First-principles data

crystal	symmetry	theory	result
NiPd2Pt3	C2/c	DFT (r2SCAN)	worst-axis resistivity scaling figure of merit ρ0 × λ 12.6 ×10⁻¹⁶ Ω m²; transport spin polarization 12 %
Ca4PdGe3	Pmm2	DFT (r2SCAN)	worst-axis resistivity scaling figure of merit ρ0 × λ 52.9 ×10⁻¹⁶ Ω m²
HfPtAg	P4/nmm	DFT (r2SCAN)	worst-axis resistivity scaling figure of merit ρ0 × λ 27.5 ×10⁻¹⁶ Ω m²
YThOsGa	Amm2, No. 38	DFT (r2SCAN)	worst-axis resistivity scaling figure of merit ρ0 × λ 27.0 ×10⁻¹⁶ Ω m²
YNiP	P-6m2, No. 187	DFT (r2SCAN)	worst-axis resistivity scaling figure of merit ρ0 × λ 49.3 ×10⁻¹⁶ Ω m²
YbU(PO4)2	C2	r²SCAN+U	worst-axis resistivity scaling figure of merit ρ0 × λ 696 ×10⁻¹⁶ Ω m²
Ba3Cu2	P-3m1	DFT (r2SCAN)	worst-axis resistivity scaling figure of merit ρ0 × λ 23.1 ×10⁻¹⁶ Ω m²
Y2Pd3Ga4	Cmce, No. 64	DFT (r2SCAN)	worst-axis resistivity scaling figure of merit ρ0 × λ 23.6 ×10⁻¹⁶ Ω m²
SrRh2Cu3	Cmcm	DFT (r2SCAN)	worst-axis resistivity scaling figure of merit ρ0 × λ 84.3 ×10⁻¹⁶ Ω m²
La6Si2BiTe3	C2/m, No. 12	r²SCAN+rVV10	worst-axis resistivity scaling figure of merit ρ0 × λ 59.7 ×10⁻¹⁶ Ω m²
Mg8Pd2Si	C2/m, No. 12	DFT (r2SCAN)	worst-axis resistivity scaling figure of merit ρ0 × λ 19.7 ×10⁻¹⁶ Ω m²
Cu2FeO4	I4_1/amd, No. 141	r²SCAN+U	worst-axis resistivity scaling figure of merit ρ0 × λ 647 ×10⁻¹⁶ Ω m²; transport spin polarization -100 %
Mg4In4Sn5	I4/m, No. 87	DFT (r2SCAN)	worst-axis resistivity scaling figure of merit ρ0 × λ 13.0 ×10⁻¹⁶ Ω m²
Sr2Zn4In3Ge	P-4m2, No. 115	DFT (r2SCAN)	worst-axis resistivity scaling figure of merit ρ0 × λ 31.8 ×10⁻¹⁶ Ω m²
Nb4W3Mo	Pmmm	DFT (r2SCAN)	worst-axis resistivity scaling figure of merit ρ0 × λ 8.76 ×10⁻¹⁶ Ω m²
Am2ON	R-3m, No. 166	DFT (r2SCAN)	worst-axis resistivity scaling figure of merit ρ0 × λ 30.5 ×10⁻¹⁶ Ω m²; transport spin polarization 98 %
Sc3Zr	P6_3/mmc, No. 194	DFT (r2SCAN)	worst-axis resistivity scaling figure of merit ρ0 × λ 29.7 ×10⁻¹⁶ Ω m²; transport spin polarization -49 %
Fe3Ni2Rh2	C2/m, No. 12	DFT (r2SCAN)	worst-axis resistivity scaling figure of merit ρ0 × λ 15.8 ×10⁻¹⁶ Ω m²; transport spin polarization 49 %
ZrPd9Ga2	P4/mmm, No. 123	DFT (r2SCAN)	worst-axis resistivity scaling figure of merit ρ0 × λ 20.6 ×10⁻¹⁶ Ω m²
Ca3Ag3Ga	C2/m	DFT (r2SCAN)	worst-axis resistivity scaling figure of merit ρ0 × λ 37.5 ×10⁻¹⁶ Ω m²
ZrPd8Bi2	P-1, No. 2	DFT (r2SCAN)	worst-axis resistivity scaling figure of merit ρ0 × λ 20.6 ×10⁻¹⁶ Ω m²
AlGe	Cmc2_1, No. 36	DFT (r2SCAN)	worst-axis resistivity scaling figure of merit ρ0 × λ 179 ×10⁻¹⁶ Ω m²
Ba2TaNb4O9	P4/mmm	DFT (r2SCAN)	worst-axis resistivity scaling figure of merit ρ0 × λ 326 ×10⁻¹⁶ Ω m²
Tl5Mg3Br12	P-62m	r²SCAN+rVV10	worst-axis resistivity scaling figure of merit ρ0 × λ 129 ×10⁻¹⁶ Ω m²